Q: What does HSE06 hybrid DFT give for HgAs2S4 (C2/m)?
A: The computed least direct gap is 1.98 eV, the computed band gap with spin-orbit coupling is 1.97 eV and the computed least direct gap with spin-orbit coupling is 1.97 eV.

Task: estimate the r2SCAN+rVV10 result for Tl4TeSe (P21/m).
Answer: electrons per atom (filled shells, Tl 6s) 1.7, band centre from the valence band top (filled shells, Tl 6s) -5.05 eV, electrons per atom (filled shells, Tl 6p) 1.2, electrons per atom (filled shells, Te 5s) 1.7, band centre from the valence band top (filled shells, Te 5s) -10.42 eV and electrons per atom (filled shells, Te 5p) 4.3

Task: estimate the r2SCAN+rVV10 result for LaZrSe3 (Cmcm).
Answer: shear modulus 38.2 GPa, Young's modulus 99.0 GPa, Poisson ratio 0.29, density 6.22 g/cm³, hydrostatic bulk modulus 79.3 GPa and universal anisotropy index 0.74

Q: What does r2SCAN meta-GGA give for Ta$_{3}$Mo$_{2}$Rh (Cmmm, no. 65)?
A: The energy of formation is -0.35 eV/atom.